Calculated properties

r2SCAN+rVV10 run on perovskite SrTiO3 with 3 Ba for Sr in 4 formula units, lowest arrangement found, (001) film at 0% biaxial strain, space group Pm (remark: not checked against measurements; for one orientation of the dopants) finished: effective coordination number of Sr = 11.7, largest displacement of Sr from its ideal site = 0.12 Å, mean bond length of Ti = 1.956 Å, shortest bond of Ti = 1.872 Å, effective coordination number of Ti = 5.4, largest displacement of Ti from its ideal site = 0.17 Å
LAK on r2SCAN geometries run on non-crystalline Ga-Zn oxide of metal composition Ga:Zn = 5:1, O atom (bonded to 2 Ga and 1 Zn at 1.84 to 1.93 Å), defect-free, quenched sample 1 (remark: such values missed their lab check; a learned potential made the glass) finished: quadrupole coupling C_Q of ¹⁷O = 4.92 MHz
RPBE//rev-vdW-DF2 run on C6H6* adlayer on β-Mo2N(001) (Mo/N termination), 1.62 nm² cell (remark: not checked against measurements) finished: mean adsorption energy per adsorbate (negative if bound) (0.6 per nm²) = -0.94 eV, mean adsorption energy per adsorbate (negative if bound) (1.2 per nm²) = -0.88 eV, mean adsorption energy per adsorbate (negative if bound) (1.9 per nm²) = -0.78 eV, mean adsorption energy per adsorbate (negative if bound) (2.5 per nm²) = -0.33 eV
r2SCAN+rVV10 run on amorphous Al2O3 with 7.2 OH/nm², H2 adsorbed on a full inhibitor layer of methanesulfonic acid (bound by MeSO3H + OH* → CH3SO3* + H2O; 3.6 per nm²), 1.11 nm² cell (remark: this method missed its lab check on layers' densities and losses; one patch of a glass that a learned potential made; the reference surface relaxed to a lower form; the slab has a lower form) finished: molecular adsorption energy (negative if bound) = -0.06 eV
rev-vdW-DF2 run on cyclo[CH2CH2CH2CHCHCH]* on N/Ti-terminated TiN(100) finished: shortest bond from adsorbate C to surface Ti = 2.46 Å, longest C-C bond length within the adsorbate = 1.53 Å
GGA-PBEsol run on polar orthorhombic (Pca21) HfO2 with Sc on 6.25% of the cation sites and Ta on 6.25% of the cation sites, stress-free, one quasi-random Hf28Sc2Ta2O64 cell (remark: not checked against measurements) finished: Hill bulk modulus = 216 GPa, Hill shear modulus = 112 GPa
r2SCAN-D4/SMD//B3LYP-D4 run on aqueous cleavage of the Si-O bond of Si(OSiH3)2(CH3)-OSiH3 (a cluster model of a low-k organosilicate) by water (helped by NH4⁺), 3 further explicit waters, etchant at 1 mol/L, associative path (remark: this method missed its lab check) finished: Gibbs energy barrier at 25 °C (largest rise from the reactants or any minimum reached first) = 104.5 kJ/mol, log10 of the Eyring rate per bond in s⁻¹ (25 °C, 1 mol/L of etchant) = -5.5
r2SCAN+rVV10 on rescaled r2SCAN geometries run on titanium trialuminide in I4/mmm, H interstitial defect (H_i), under 1 bar of H2, if no compound forms (remark: not checked against measurements) finished: log10 of the solubility in H atoms per host atom (100 °C) = -4.9, log10 of the solubility in H atoms per host atom (400 °C) = -4.3, log10 of the solubility in H atoms per host atom (800 °C) = -3.9